Calculated properties

optB88-vdW on rev-vdW-DF2 geometries gives an ordered monolayer of the sulfonic acid C18H38O3S (R-SO3H → RSO3* + ½ H2, R = octadecyl) on pristine (111) facet of Al (remark: not checked against measurements; a thicker slab binds a little more weakly; a small difference, which magnifies errors) an incremental reaction energy per added molecule (3.63 → 4.15 nm⁻², negative if exothermic) of -3.9 eV and an incremental reaction energy per added molecule (4.15 → 4.84 nm⁻², negative if exothermic) of -3.6 eV. r2SCAN+rVV10 on rev-vdW-DF2 geometries predicts that an ordered monolayer of the amine C18H39N (R-NH2 → RNH2*, R = octadecyl) on clean (100) facet of ZrN (remark: not checked against measurements; a small difference, which magnifies errors) has an incremental reaction energy per added molecule (3.18 → 3.82 nm⁻², negative if exothermic) of -2.6 eV and an incremental reaction energy per added molecule (3.82 → 4.77 nm⁻², negative if exothermic) of -1.5 eV. BEEF-vdW on rev-vdW-DF2 geometries predicts that an ordered monolayer of the sulfonic acid C4H10O3S (R-SO3H → RSO3* + ½ H2, R = butyl) on clean (110) facet of RuAl (remark: not checked against measurements; r2SCAN+rVV10's magnetism here may be an artefact; a small difference, which magnifies errors) has an incremental reaction energy per added molecule (3.19 → 3.99 nm⁻², negative if exothermic) of -2.1 eV. optB88-vdW on rev-vdW-DF2 geometries gives an ordered monolayer of the sulfonic acid C10H5F17O3S (R-SO3H → RSO3* + ½ H2, R = 1H,1H,2H,2H-perfluorodecyl) on bare Ru(0001) (remark: not checked against measurements; a small difference, which magnifies errors) an incremental reaction energy per added molecule (2.27 → 2.65 nm⁻², negative if exothermic) of -4.4 eV and an incremental reaction energy per added molecule (2.65 → 3.17 nm⁻², negative if exothermic) of -3.5 eV.